{"formula": "GeO16Sn7", "sg": "Immm", "xc": "HSE06 hybrid DFT", "theoretical band gap with spin-orbit coupling [eV]": 2.84}
{"formula": "Ga7InN8", "sg": "Cm", "xc": "HSE06 hybrid DFT", "theoretical band gap with spin-orbit coupling [eV]": 2.69}
{"formula": "LaNa3O3", "sg": "Pm-3m", "case": "temperature: 300, carriers: electrons, doping: 19", "xc": "r2SCAN meta-GGA", "theoretical band gap with spin-orbit coupling [eV]": 1.22}
{"formula": "NaNdO2", "sg": "I4_1/amd", "case": "temperature: 300, carriers: electrons, doping: 19", "xc": "r2SCAN's bands with HSE06's correction to the gap (with spin-orbit coupling)", "remark": "4f levels left out", "theoretical band gap with spin-orbit coupling [eV]": 4.89}
{"formula": "Ga7BN8", "sg": "Cm", "xc": "HSE06 hybrid DFT", "theoretical band gap with spin-orbit coupling [eV]": 3.39}
{"formula": "Ba5Ce4O15Zr", "sg": "C2/m", "xc": "derived from HSE06 and from r2SCAN's bands fitted to HSE06's (with spin-orbit coupling)", "theoretical band gap with spin-orbit coupling [eV]": 4.12}
{"formula": "ternary skutterudite Ge3Rh2Se3", "case": "temperature: 600, carriers: holes, doping: 19", "xc": "r2SCAN's bands with HSE06's correction to the gap (with spin-orbit coupling)", "theoretical band gap with spin-orbit coupling [eV]": 0.97}
{"formula": "CdI2-type Se2Sn", "case": "temperature: 600, carriers: holes, doping: 19", "xc": "r2SCAN's bands with HSE06+D3's correction to the gap (with spin-orbit coupling)", "theoretical band gap with spin-orbit coupling [eV]": 1.08, "expt.": "Se2Sn (P-3m1): band gap = 1.03 eV"}